{"compound": "monoclinic Rb₂NaGaO₃", "space_group": "C2/m, #12", "method": "r2SCAN", "electrons per atom (filled shells, O 2p)": 5.2, "band centre from the valence band top (filled shells, O 2p) [eV]": -1.03}
{"compound": "monoclinic CoNi", "space_group": "Cm, #8", "method": "r2SCAN", "electrons per atom (filled shells, Co 3d)": 7.7, "band centre from the Fermi level (filled shells, Co 3d) [eV]": -2.98, "electrons per atom (filled shells, Ni 3d)": 8.8, "band centre from the Fermi level (filled shells, Ni 3d) [eV]": -2.51}
{"compound": "orthorhombic Sr₂YGeSe₅", "space_group": "Cmc2₁, #36", "method": "r²SCAN+rVV10", "electrons per atom (filled shells, Y 4d)": 1.8, "electrons per atom (filled shells, Ge 4s)": 1.5, "band centre from the Fermi level (filled shells, Ge 4s) [eV]": -9.16, "electrons per atom (filled shells, Ge 4p)": 2.2, "electrons per atom (filled shells, Se 4p)": 4.9, "band centre from the Fermi level (filled shells, Se 4p) [eV]": -3.42}
{"compound": "tetragonal LiGaCl₄", "space_group": "I4̄, #82", "method": "r²SCAN+rVV10", "electrons per atom (filled shells, Ga 4s)": 0.8, "band centre from the valence band top (filled shells, Ga 4s) [eV]": -7.21, "electrons per atom (filled shells, Ga 4p)": 1.5, "electrons per atom (filled shells, Cl 3p)": 5.5, "band centre from the valence band top (filled shells, Cl 3p) [eV]": -1.12}
{"compound": "monoclinic CaBiAuSe₃", "space_group": "P2₁/m, #11", "method": "r²SCAN+rVV10", "electrons per atom (filled shells, Bi 6s)": 1.9, "band centre from the Fermi level (filled shells, Bi 6s) [eV]": -10.84, "electrons per atom (filled shells, Bi 6p)": 2.4, "electrons per atom (filled shells, Au 5d)": 9.6, "band centre from the Fermi level (filled shells, Au 5d) [eV]": -4.51, "electrons per atom (filled shells, Se 4p)": 4.8}
{"compound": "La3FeGa5", "space_group": "P-62m", "method": "r2SCAN", "electrons per atom (filled shells, La 5d)": 2.2, "band centre from the Fermi level (filled shells, La 5d) [eV]": -2.09, "electrons per atom (filled shells, La 4f)": 0.2, "band centre from the Fermi level (filled shells, La 4f) [eV]": -1.35, "electrons per atom (filled shells, Fe 3d)": 6.6, "band centre from the Fermi level (filled shells, Fe 3d) [eV]": -2.61}
{"compound": "CaAu6Ga", "space_group": "P4/mmm", "method": "r2SCAN", "electrons per atom (filled shells, Au 5d)": 9.7, "band centre from the Fermi level (filled shells, Au 5d) [eV]": -4.60, "electrons per atom (filled shells, Ga 4s)": 1.5, "band centre from the Fermi level (filled shells, Ga 4s) [eV]": -6.65, "electrons per atom (filled shells, Ga 4p)": 2.4, "band centre from the Fermi level (filled shells, Ga 4p) [eV]": -4.18}
{"compound": "Ta6NiRu", "space_group": "Pm-3", "method": "r2SCAN", "electrons per atom (filled shells, Ta 5d)": 4.0, "band centre from the Fermi level (filled shells, Ta 5d) [eV]": -2.28, "electrons per atom (filled shells, Ni 3d)": 8.7, "band centre from the Fermi level (filled shells, Ni 3d) [eV]": -2.28, "electrons per atom (filled shells, Ru 4d)": 7.2, "band centre from the Fermi level (filled shells, Ru 4d) [eV]": -2.75}
{"compound": "orthorhombic La₄SnSbO", "space_group": "Cmcm, #63", "method": "r²SCAN+rVV10", "electrons per atom (filled shells, Sn 5p)": 3.0, "band centre from the Fermi level (filled shells, Sn 5p) [eV]": -1.55, "electrons per atom (filled shells, Sb 5s)": 1.5, "band centre from the Fermi level (filled shells, Sb 5s) [eV]": -9.25, "electrons per atom (filled shells, Sb 5p)": 3.7, "band centre from the Fermi level (filled shells, Sb 5p) [eV]": -2.48}
{"compound": "tetragonal Li₄TaO₅", "space_group": "I4/m, #87", "method": "r2SCAN", "electrons per atom (filled shells, Ta 5d)": 2.4, "band centre from the Fermi level (filled shells, Ta 5d) [eV]": -3.61, "electrons per atom (filled shells, O 2p)": 5.0, "band centre from the Fermi level (filled shells, O 2p) [eV]": -2.04}
{"compound": "monoclinic SnMo(PO₄)₂", "space_group": "C2/m, #12", "method": "r²SCAN+U", "electrons per atom (filled shells, Sn 5s)": 1.9, "band centre from the valence band top (filled shells, Sn 5s) [eV]": -3.73, "electrons per atom (filled shells, Sn 5p)": 0.8, "band centre from the valence band top (filled shells, Sn 5p) [eV]": -4.55, "electrons per atom (filled shells, Mo 4d)": 3.7, "band centre from the valence band top (filled shells, Mo 4d) [eV]": -3.97}
{"compound": "monoclinic Mg₃Ta₂O₈", "space_group": "C2/c, #15", "method": "r2SCAN", "electrons per atom (filled shells, Ta 5d)": 2.3, "band centre from the valence band top (filled shells, Ta 5d) [eV]": -3.43, "electrons per atom (filled shells, O 2p)": 5.1, "band centre from the valence band top (filled shells, O 2p) [eV]": -2.01}